Computed values

When CrRu$_2$Pt$_3$ (space group #38) is calculated with PET-OMat-S (machine-learned potential), the v$_t$ (polycrystal) is 2.488 km/s and the Debye temperature Θ$_D$ from the average sound velocity is 341.9 K. When FePd$_8$CuNi (space group #8) is calculated with PET-OMat-S (machine-learned potential), the v$_t$ (polycrystal) is 2.264 km/s and the Debye temperature Θ$_D$ from the average sound velocity is 310.4 K. We ran r2SCAN meta-GGA on Sr5PbTe6 (space group P-31m) and found that its v$_t$ (polycrystal) is 2.004 km/s and its Debye temperature Θ$_D$ from the average sound velocity is 197.5 K. When ZnCd$_2$HgTe$_4$ (space group #111) is calculated with Stillinger-Weber (force field), the v$_t$ (polycrystal) is 1.716 km/s and the Debye temperature Θ$_D$ from the average sound velocity is 179.3 K. We ran DFT (PBEsol) on Fe$_4$Si$_3$Ge (space group #229) and found that its v$_t$ (polycrystal) is 3.663 km/s and its Debye temperature Θ$_D$ from the average sound velocity is 554.3 K. When Sr2CaNi9 (space group R3m) is calculated with SevenNet-l3i5 (machine-learned potential), the v$_t$ (polycrystal) is 2.498 km/s and the Debye temperature Θ$_D$ from the average sound velocity is 335.4 K. When Fe$_{12}$Co$_3$Ni (space group #221) is calculated with DFT (PBEsol), the v$_t$ (polycrystal) is 3.484 km/s and the Debye temperature Θ$_D$ from the average sound velocity is 520.1 K. We ran DFT (PBEsol) on Bi$_2$SO$_6$ (space group #15) and found that its v$_t$ (polycrystal) is 2.281 km/s and its Debye temperature Θ$_D$ from the average sound velocity is 324.4 K. We ran MACE-MPA-0+D3(BJ) (machine-learned potential) on K$_3$Rb$_5$Pd$_4$S$_4$Se$_4$ (space group #1) and found that its v$_t$ (polycrystal) is 1.817 km/s and its Debye temperature Θ$_D$ from the average sound velocity is 202.7 K. When NiPd$_5$InSn (space group #38) is calculated with MACE-MPA-0 (machine-learned potential), the v$_t$ (polycrystal) is 2.004 km/s and the Debye temperature Θ$_D$ from the average sound velocity is 266.3 K. When FeCoNi$_{10}$ (space group #12) is calculated with MACE-MPA-0 (machine-learned potential), the v$_t$ (polycrystal) is 3.382 km/s and the Debye temperature Θ$_D$ from the average sound velocity is 505.1 K. When Ca$_4$CuAg$_3$Te$_4$F$_4$ (space group #121) is calculated with PET-MAD-S 1.6+D3(BJ) (machine-learned potential), the v$_t$ (polycrystal) is 1.933 km/s and the Debye temperature Θ$_D$ from the average sound velocity is 237.7 K. We ran PET-OMat-S (machine-learned potential) on Cd$_3$HgSe$_2$S$_2$ (space group #38) and found that its v$_t$ (polycrystal) is 1.686 km/s and its Debye temperature Θ$_D$ from the average sound velocity is 185.4 K. When Ni$_2$AuZn (space group #123) is calculated with DFT (PBEsol), the v$_t$ (polycrystal) is 2.294 km/s and the Debye temperature Θ$_D$ from the average sound velocity is 329.2 K. We ran PET-OMat-S (machine-learned potential) on TiNb2Si3Ge3 (space group C2) and found that its v$_t$ (polycrystal) is 3.995 km/s and its Debye temperature Θ$_D$ from the average sound velocity is 528.1 K. When Mn$_3$Fe$_4$ (space group #139) is calculated with DFT (PBEsol), the v$_t$ (polycrystal) is 3.467 km/s and the Debye temperature Θ$_D$ from the average sound velocity is 523.8 K. When Li$_2$CdSiTeSe$_3$ (space group #8) is calculated with r2SCAN meta-GGA, the v$_t$ (polycrystal) is 1.929 km/s and the Debye temperature Θ$_D$ from the average sound velocity is 218.4 K. We ran DFT (PBEsol) on Al4AsSb3 (space group I-42m) and found that its v$_t$ (polycrystal) is 2.737 km/s and its Debye temperature Θ$_D$ from the average sound velocity is 300.2 K. When Fe$_3$Co$_5$ (space group #156) is calculated with DFT (PBEsol), the v$_t$ (polycrystal) is 3.432 km/s and the Debye temperature Θ$_D$ from the average sound velocity is 524.8 K. We ran DFT (PBEsol) on CaAlSiN3 (space group P21) and found that its v$_t$ (polycrystal) is 5.338 km/s and its Debye temperature Θ$_D$ from the average sound velocity is 779.9 K. We ran MACE-MPA-0 (machine-learned potential) on Bi$_3$Sb$_3$Te$_8$ (space group #12) and found that its v$_t$ (polycrystal) is 1.601 km/s and its Debye temperature Θ$_D$ from the average sound velocity is 161.7 K. We ran PET-OMAD-S (machine-learned potential) on Mg2CdHgTe2Se2 (space group P1) and found that its v$_t$ (polycrystal) is 1.507 km/s and its Debye temperature Θ$_D$ from the average sound velocity is 162.1 K. When Co$_4$Ni$_3$Pt$_2$Cu (space group #8) is calculated with PET-OMat-S (machine-learned potential), the v$_t$ (polycrystal) is 2.544 km/s and the Debye temperature Θ$_D$ from the average sound velocity is 369.9 K. When RhCo (space group #99) is calculated with DFT (PBEsol), the v$_t$ (polycrystal) is 3.481 km/s and the Debye temperature Θ$_D$ from the average sound velocity is 502.4 K.